Computed values

compound & space group & functional & net spin moment [Bohr magnetons per atom] \\
\hline
Be$_{4}$MnSe$_{5}$ & I-4 & DFT-r2SCAN & 0.0 \\
Li$_{7}$Mg$_{3}$Si$_{2}$ & P-3m1 & DFT-HSE06 & 0.0 \\